Calculated properties

formula	symmetry	case	functional	result	measured
monoclinic Sc₂Si₄O₁₁	C2/c	-	HSE06 hybrid DFT	computed E_g^dir 6.94 eV	-
monoclinic KTlIn₂TeSe₃	P2₁	-	r2SCAN+rVV10	E_f -0.83 eV per atom	-
rhombohedral Ga₇N₆	R3m	-	r2SCAN meta-GGA	minimum plasma energy over polarizations 0.06 eV; ratio of the second-largest to the largest principal plasma energy 1; solar absorptance of a flat surface 71 %; visible light transmittance of a film 200 nm thick 34 %; −ε_1/ε_2 at 555 nm 0.00; power reflection coefficient at 555 nm 13 %	-
orthorhombic MgZnSb₂	Pca2₁	temperature: 600, bands: hse06, carriers: holes, doping: 19	r2SCAN's bands fitted to HSE06's (with spin-orbit coupling)	band gap used in the calculation (HSE06 with spin-orbit coupling) 0.63 eV	-
chalcopyrite GaAlAs₂	-	temperature: 300	r2SCAN meta-GGA	largest eigenvalue of κ_lat (r2SCAN, phonon BTE, T = 300 K) 39.82 W m-1 K-1; average lattice thermal conductivity κ_L at 300 K without isotope scattering (Boltzmann transport equation, r2SCAN) 40.14 W m-1 K-1; four-phonon scattering fraction for heat-carrying modes at 300 K from the Boltzmann transport equation with r2SCAN 8.7 %; phonon mean free path at 50% cumulative lattice thermal conductivity at 300 K (BTE, r2SCAN) 394.5 nm; lattice thermal conductivity along the a axis at 300 K from the Boltzmann transport equation with r2SCAN 39.82 W m-1 K-1; b-axis κ_l at T = 300 K obtained by solving the BTE with the r²SCAN functional 39.82 W m-1 K-1	Al0.5Ga0.5As (alloy, F-43m): thermal conductivity = 11 W/(m K) (alloy)
monoclinic Mg₂CdZnTe₄	Cm	-	r2SCAN+rVV10	density 4.74 g/cm^3; formation energy with respect to competing phases 12 meV atom⁻¹; crystal binding energy relative to isolated atoms 2.85 eV per atom	-
orthorhombic CrWO₄	Cmmm	-	r2SCAN+U	bulk modulus 245 GPa	-
Zr4Pd2N	Fd-3m	-	r2SCAN meta-GGA	atomic volume 17.4 Å³/atom	-